Simulation summary

We ran r²SCAN+rVV10 on indium oxide bromide (InOBr) [Pmmn] and found that its average volume per atom is 21 Å3/atom.
We ran DFT-r2SCAN on a (211)-oriented surface of nickel silicide Ni<sub>5</sub>Si<sub>2</sub> [P4/mmm] (no spin) and found that its E<sub>vac</sub> − E<sub>F</sub> is 4.8 eV.
When a (10-10)-oriented surface of hafnium aluminum carbide Hf<sub>5</sub>Al<sub>3</sub>C [P6<sub>3</sub>/mcm] is calculated with RPBE (remark: on (10−10), with the saddle 0.24 eV below the gas), the DFT-RPBE H<sub>2</sub>O dissociation barrier starting from the gas-phase molecule is 0.00 eV.
We ran r²SCAN, from the Fermi surface on Mg3Ta2Al18 [Fd-3m] and found that its average unscreened plasma frequency is 2.38 eV.
We ran DFT-r2SCAN on a (001)-oriented surface of Sc<sub>2</sub>Mg<sub>2</sub>Co intermetallic [I4/mmm] and found that its surface formation energy is 0.8 J/m².
We ran DFT-r2SCAN on KAg<sub>7</sub>(P<sub>2</sub>O<sub>7</sub>)<sub>4</sub> [C2] and found that its bulk elastic modulus is 67 GPa.
When a (100)-oriented surface of Gd<sub>3</sub>Ni<sub>6</sub>Al<sub>2</sub> intermetallic [Im-3m] is calculated with DFT-r2SCAN, the surface formation energy is 1.6 J/m².
We ran DFT-r2SCAN on the zirconium titanium vanadium oxide ZrTi<sub>7</sub>V<sub>16</sub>O<sub>56</sub> [R-3] and found that its ΔE<sub>f</sub> is -2.8 eV per atom.
We ran DFT-PBEsol on YScO2 [R-3m] and found that its net magnetic moment μ is 0.0 μB per atom.
When 6H-BaFeO<sub>3</sub>(0001) surface is calculated with DFT-r2SCAN, the energy of hydrogen adsorption with the regularized-restored SCAN (r²SCAN) functional is -1.237 eV.
We ran DFT-r2SCAN on a (110)-oriented surface of hafnium titanium nitride HfTi<sub>2</sub>N [Cmmm] and found that its surface formation energy is 2.5 J/m².
We ran DFT-HSE06 on the indium gallium molybdenum oxide In<sub>17</sub>GaMo<sub>3</sub>O<sub>36</sub> [P1] and found that its calculated VBM–CBM gap is 3.7 eV.
When the barium aluminum phosphide Ba<sub>3</sub>AlP<sub>3</sub> [Cmce] is calculated with DD-r²SCANH with spin-orbit coupling, the calculated VBM–CBM gap is 1.5 eV.
When UNa<sub>4</sub>Se<sub>5</sub> [I4/m] is calculated with DFT-r2SCAN, the contribution of {001} to the surface area of the equilibrium crystal shape (ECS) is 29 %.
When a (110)-oriented surface of thallium gallium oxide TlGa<sub>31</sub>O<sub>48</sub> [P1] is calculated with DFT-r2SCAN, the surface formation energy is 1.4 J/m².
When Co<sub>8</sub>Ni<sub>23</sub>Sn intermetallic [P4/mmm] is calculated with DFT-r2SCAN, the average volume per atom is 11 Å3/atom.